r²SCAN+U shifted to the HSE06 gap run on NiMoO4 [#14] finished: lowest photon energy with direct absorption coefficient α_dir ≥ 1 μm⁻¹ = 4.54 eV, computed offset of the absorption onset above the band gap = 0.07 eV, lowest photon energy with direct absorption coefficient α_dir ≥ 10 μm⁻¹ = 4.71 eV, direct contribution to the absorption coefficient at 589 nm = 0.00 per μm, ideal solar cell efficiency for a 0.5 μm thick absorber with direct absorption only = 0.0 %
r²SCAN+rVV10 run on C18H42B20 [P-1] finished: effective mass of holes in the [011] direction = 1.2 m_0